Al (I4/mmm) / DFT-PBEsol / lattice constant a 2.829 Å / lattice constant c 4.041 Å
PbO2 (Pnma), Mn substituting for Pb, 1 in 8 / DFT-r2SCAN / lattice constant a 8.267 Å / lattice constant b 3.420 Å / lattice constant c 5.591 Å / mean distance from the doped site to its 7 nearest neighbours 2.096 Å / change in volume per atom -1.638 %